Calculated properties

Compound, Space group, Case, Functional, "Distance from the W atom to its nearest neighbour, O (charge +3) [Å]"
cubic SrTiO3, Pm-3m, interstitial W, r²SCAN, 1.94